Simulation summary

Within r²SCAN, the hafnium zirconium copper silicide HfZr2Cu4Si4 (Immm) is found to have a lightness (L*) of 76, a CIELAB a* of -1, a b* of -2 and a chroma (C*_ab) of 2.

Within r2SCAN+rVV10, C4H10K2O12P4Zn2 (P-1) is found to have a linear pressure coefficient of E_g of 100 meV/GPa, a theoretical V(dE_g/dV) of -3.91 eV, a theoretical dE_g^dir/d ln V of -3.91 eV and a bulk modulus B of 39.0 GPa.